DFT results

Calculations on an O atom (bonded to 3 In and 1 Zn; 3.63 Å from the defect) at an O vacancy (charge +2; the missing O was bonded to 3 In; nearest metals In at 2.0 Å, In at 2.3 Å, In at 2.4 Å, Ga at 3.1 Å and Ga at 3.4 Å) in a-InGaZnO (In:Ga:Zn = 3:2:1) with HSE06 on r²SCAN geometries (remark: such values missed their lab check; a learned potential made the glass) yield a C_Q(¹⁷O) of -3.66 MHz.

With HSE06 on r²SCAN geometries, we obtain for an O atom (bonded to 3 In and 1 Zn; to 3 In without the defect; 3.55 Å from the defect) at interstitial H (charge -1; as a hydroxyl; nearest metals In at 2.4 Å, Ga at 2.5 Å, In at 2.8 Å, In at 2.8 Å and In at 3.2 Å) in a-InGaZnO (In:Ga:Zn = 2:1:1) (remark: such values missed their lab check; a learned potential made the glass; it may ionize in a larger cell; metals trap two of the electrons, and in HSE06 such forms are almost never as stable as charge +1; includes a lasting rearrangement of the glass) a C_Q(¹⁷O) of 4.04 MHz.

Calculations on an O atom (bonded to 1 In and 3 Zn; 3.31 Å from the defect) at an O vacancy with one H 3.4 Å away (charge -1; as H on metal; the missing O was bonded to 3 In and 1 Zn; the metals nearest to the vacant site are In at 1.7 Å, In at 2.0 Å, In at 2.4 Å, In at 2.5 Å and Zn at 3.7 Å) in amorphous In-Zn oxide (In:Zn = 5:1) with HSE06 on r²SCAN geometries (remark: such values missed their lab check; a learned potential made the glass; the structure isn't a minimum in HSE06; it may ionize in a larger cell; metals trap two of the electrons, and in HSE06 such forms are almost never as stable as charge +1) yield a C_Q(¹⁷O) of 2.36 MHz.

Calculations on an O atom (bonded to 3 Ga; 3.48 Å from the defect) at an O vacancy (charge +2; the missing O was bonded to 4 Ga; nearest metals Ga at 2.0 Å, Ga at 2.1 Å, Ga at 2.5 Å, Ga at 2.7 Å and Ga at 3.1 Å) in am-Ga2O3 with r²SCAN (remark: such values missed their lab check; a learned potential made the glass) yield a C_Q(¹⁷O) of 6.39 MHz and a ηQ of 0.60.